DFT results

[r²SCAN] tungsten trioxide [P2/c]: ΔEf = -2.2 eV atom⁻¹ [experiment: WO3 (yellow, P21/c): formation enthalpy -200.8 kcal/mol (298 K)]
[r²SCAN] Mn3Ga7 (001) [C2/m] (remark: perhaps lowered by a distortion): surface formation energy = 0.8 J m-2
[r²SCAN] MgTi6Ru7 (8-3-52) [R-3]: surface formation energy = 2.8 J m-2
[PBEsol] Zr5Ge3O [P6_3/mcm]: density = 7.55 g/cm3, formation energy ΔEcp relative to the most competing phases = -36 meV/atom, density of states at the Fermi energy = 0.47 per eV per atom
[r²SCAN] ε-Fe2N-type ditungsten carbide (11-21): surface formation energy = 2.5 J m-2
[r²SCAN] calcium pyroarsenate [C2/c]: density = 3.60 g/cm3, formation energy ΔEcp relative to the most competing phases = 6 meV/atom, E_coh = 4.98 eV atom⁻¹
[r2SCAN+rVV10] CaCuF4 [I4/mcm]: magnetic moment = 0.0 μ_B/atom
[r²SCAN] Nb2AuN [Cmcm]: density = 11.51 g/cm3, formation energy ΔEcp relative to the most competing phases = 58 meV/atom, E_coh = 5.98 eV atom⁻¹, density of states at the Fermi energy = 0.49 per eV per atom
[r2SCAN+U] RaNiO3 [P63/mmc]: area-weighted mean surface energy from the Wulff construction = 0.87 J m-2, area fraction of the dominant facet family in the Wulff shape = 69 %, flatness of the Wulff polyhedron = 1, elongation of the Wulff shape = 2.43, equilibrium crystal shape (ECS) sphericity Ψ = 0.85, formation energy at a particle size of 5 nm = -1.708 eV atom⁻¹
[r2SCAN+rVV10] monoclinic indium germanate (110): E_vac − E_VBM = 7.8 eV
[HSE06] silica [Ia-3d]: theoretical band-gap energy = 7.5 eV [experiment: SiO2 (phase not stated): band gap 9.0 eV (indirect)]
[r²SCAN] PdPt3Pb4 [P-3m1]: ΔEf = -0.3 eV atom⁻¹
[r²SCAN] K7La5H2O10 [C2/m]: compression modulus = 58 GPa
[RPBE] La2Pd6B (10-11) [R-3m], slab: large: adsorption energy of atomic carbon at the GGA-RPBE level = 2.93 eV, CH3 adsorption energy using the revised PBE functional of Hammer, Hansen and Nørskov = 1.06 eV, RPBE adsorption energy of C relative to that of CH3 = 1.87 eV
[r2SCAN+rVV10] sulfur hexafluoride (12-31) [P-3m1]: surface formation energy = 0.1 J m-2
[r²SCAN] Ni2BeSi2 [P4/mmm]: compression modulus = 172 GPa